Calculated properties

PBEsol predicts that wurtzite zinc(II) oxide (-1% uniaxial deformation along [11-20]) has an E_strained − E_unstrained of 0.427 meV per atom and a tension-positive uniaxial stress of -1.158 GPa. TASK predicts that cobalt nickel gallium germanide (CoNi3Ga4Ge4) (I-42m) (uniaxially strained by -3.6% along [110], zero transverse strain) has an electronic DOS in a window of about ±0.4 eV centered on the Fermi energy of 0.415 states/eV per atom. optPBE-vdW gives molybdenum gold carbide (Mo2AuC) (R3m) a mean atomic volume of 14.2 Å³/atom. TASK predicts that potassium hexafluororuthenate(V) (R-3) has a largest atomic spin magnetic moment of 2.280 μ_B.